{"compound": "C", "system": "B substituting for C in a sheet, 3.12% B", "method": "HSE03", "WF [eV]": 5.12}
{"compound": "orthorhombic Al3 As1 P2(100) surface", "space_group": "Imm2, #44", "system": "3.9 Å film", "method": "DFT-LDA", "CBM depth below vacuum [eV]": 3.99}
{"compound": "orthorhombic Mo1 Si6 W2", "space_group": "C222, #21", "method": "HSE06 hybrid DFT", "calculated bandgap [eV]": 0.36}
{"compound": "Mg2Zn2SiGeO8", "space_group": "Imm2", "method": "GGA-PBE", "⟨ε_∞⟩": 3.743, "long-wavelength index of refraction (isotropic average)": 1.935}
{"compound": "HgZnSe2", "space_group": "P63mc", "method": "Stillinger-Weber (force field)", "remark": "without LO-TO splitting", "highest-frequency Γ mode without LO–TO splitting [cm-1]": 317}
{"compound": "trigonal Si2 Sn1(11-20) surface", "space_group": "P3m1, #156", "system": "4.1 Å film, hydrogen-capped", "method": "GGA-PBE", "calculated min. direct gap [eV]": 2.011}
{"compound": "tetragonal Co1 Ni1 Si4(101) surface", "space_group": "P4/mmm, #123", "system": "9.2 Å film", "method": "GGA-PBE", "remark": "doubtful: the k-mesh, or the interpolation on it, may be too coarse", "DOS within ~0.2 eV of E_F [states/eV per atom]": 0.229}
{"compound": "disilicon dinitride oxide", "system": "(010)-cut slab, about 8 Å thick", "method": "HSE06@PBE", "CBM depth below vacuum [eV]": 2.99}